r2SCAN on HSE06 geometries gives Na on C's site in C (space group Fd-3m) (charge 0, spin 3/2, about Td symmetry, nucleus: C with 3 C at 1.48 Å and 1 Na at 1.90 Å, with the most spin, mean of 4 alike) (remark: in a test radical the isotropic part was over 25% off the all-electron value) an A_iso(¹³C) of 37.6 MHz and a dipolar part of the ¹³C hyperfine interaction, (A∥ − A_iso)/2 of 22.4 MHz.

DD-PBE0 on HSE06 geometries predicts that a Mg-on-Si substitution next to a B-on-Si substitution in 4H-CSi (space group P6_3mc) (4H polytype, charge -1, spin 1, on the quasi-cubic site of Si and the quasi-cubic site of Si, about C1 symmetry, nucleus: C with 3 Si at 1.85 to 1.86 Å and 1 Mg at 2.16 Å, 3.53 Å from the atom with the most spin) (remark: the ground state is unsure) has an A_iso(¹³C) of 18.1 MHz, a dipolar part of the ¹³C hyperfine interaction, (A∥ − A_iso)/2 of 22.2 MHz and an atomic spin population (Voronoi partitioning) of 0.472 electrons.